First-principles data

We ran DFT-PBEsol on ScCo2Zn [Cmcm] and found that its bulk modulus B_0 is 151 GPa.

When tetragonal V2Ni10AsP [No. 139] is calculated with MACE-MPA-0 (machine-learned potential), the bulk modulus B_0 is 192 GPa.

When rhombohedral Ba2Pd6AlSb [No. 166] is calculated with SevenNet-0 (machine-learned potential), the bulk modulus B_0 is 77 GPa.

When MgHfBi [I4/mmm] is calculated with HISS, the bulk modulus B_0 is 68 GPa.

We ran MACE-MPA-0 (machine-learned potential) on trigonal IrRu3Cu2 [No. 164] and found that its bulk modulus B_0 is 239 GPa.

When rhombohedral SrBi2TiO6 [No. 146] is calculated with SevenNet-l3i5 (machine-learned potential), the bulk modulus B_0 is 72 GPa.

We ran DFT-PBEsol on orthorhombic Ta3Mn3Co3AlGa2 [No. 44] and found that its bulk modulus B_0 is 232 GPa.

We ran PET-OMat-S (machine-learned potential) on Ba2SiTeS3 [Cc] and found that its bulk modulus B_0 is 28 GPa.